Calculations on AgSbH₄F₂ (I4/mmm, no. 139) with HLE17 yield an average DOS within approximately ±0.4 eV of the Fermi level of 0.070 states/eV per atom. Calculations on the (110) surface of CuZnAs (F-43m) (8.1 Å film) with LDA yield an average DOS within approximately ±0.2 eV of the Fermi level of 0.198 states/eV per atom. Calculations on nitrogen on the oxygen site (site 4 of 7) in Mg₄Zn₃O₇ (Imm2, no. 44) (2.86% N) with LC-ωPBE yield a calculated gap between the highest occupied and lowest unoccupied levels of 7.576 eV, a M_tot per cell of 1 μB and a largest local spin magnetic moment μ_spin of 0.607 μB. With LDA+SOC, we obtain for the (100) surface of SrPdMnGe₂ (I-4m2, no. 119) (4.3 Å film) a magnetic moment of 0.7 Bohr magnetons per atom. Calculations on nickel on the cobalt site (next to 6 Co, 3 Rh and 3 Ru) in Ru₅Rh₃Co₄ (P3m1, no. 156) (25% Ni) with PBEsol+DMFT yield a maximum PM-phase persistent d-shell moment of 0.940 μB and a maximum instantaneous local moment of a d shell of 1.696 μB. Calculations on zinc on the aluminum site (site 2 of 2) in Ga₂AlAs₃ (R3, no. 146) (1 in 4) with PBEsol yield a substitution energy of 1.0 eV. With HSE06, we obtain for a neutral vacant cobalt site in SrLaCoH₆ (F-43m, no. 216) (36-atom cell, from the pure elements) (remark: doubtful: it includes the strain energy of another functional's geometry) a formation energy of 2.0 eV. Calculations on the (100) surface of SnGeO₄ (Pmmm, no. 47) (7.6 Å film) with mTASK yield an electron affinity (EA) of 4.8 eV.